DFT results

Compound	Symmetry	System	Theory	Remark	Result
ZrCuGe2	P4/nmm	-	DFT (LDA)	-	density of electronic states g(E) within roughly 0.4 eV on either side of the Fermi level 0.386 states/eV per atom
(010) orthorhombic Sr2Ir2CuSi3 surface	#38	film thickness 10.5 Å	DFT-r2SCAN	-	mean NN distance 2.554 angstrom; slab thickness between the outermost nuclei 9.154 angstrom; separation of the closest pair of atoms 2.329 angstrom
monoclinic Mg4Mn3CdS4Te4	#8	-	DFT-r2SCAN	-	mean atomic volume 27.5 Å³/atom
Sc2NbZn	P4/mmm	Mo substituting for Nb, 1 in 8	DFT (LDA)	doubtful: the average over energy may be far from the value at the Fermi level itself, and can even change the other way	density of electronic states g(E) within roughly 0.4 eV on either side of the Fermi level 0.990 states/eV per atom
trigonal Rb2OsF6	#164	neutral rubidium-site vacancy, 27 atoms/cell	DFT-r2SCAN	-	avg. 1NN radial relaxation around the defect (+ outward, − inward) 0.054 angstrom; maximum host-atom displacement Δr_max 0.113 angstrom
monoclinic ordered MoSnSe2.5S1.5	#6	-	rev-vdW-DF2	-	density of electronic states g(E) within roughly 0.4 eV on either side of the Fermi level 0.430 states/eV per atom; enthalpy of mixing ΔH_mix from the Pmmn end members MoSnS4 and MoSnSe4 -3.416 meV per atom
(11-20) hexagonal TiPdGe surface	#186	film thickness 8.4 Å	DFT (LDA)	-	work function 4.64 eV
hexagonal GdNiP	#194	aluminum substitutional on nickel, 1-in-12 replacement	DFT-r2SCAN	-	density of electronic states g(E) within roughly 0.4 eV on either side of the Fermi level 0.394 states/eV per atom; spin polarization near the Fermi level 23.45 %; net spin magnetisation per cell 87.2 μ_B; maximum atom-resolved spin moment 7.180 μ_B
Ti3CuAl2	P2/m	-	MACE-MPA-0 (machine-learned potential)	-	bulk modulus K 117 GPa
SrFeB	P4/nmm	(100) surface, 3.7 Å film	DFT-HSE06	doubtful	net spin moment 0.56 μB/atom
tetragonal NpOS	#129	neutral oxygen-site vacancy, 24-atom cell, μ_i = μ_i(pure element)	MACE-MPA-0 (machine-learned potential)	-	ΔE_f 4.28 eV
(11-20) rhombohedral Co2AgCu surface	#166	film thickness 3.9 Å	PET-OMat-S (machine-learned potential)	-	surface formation energy 1.50 J/m^2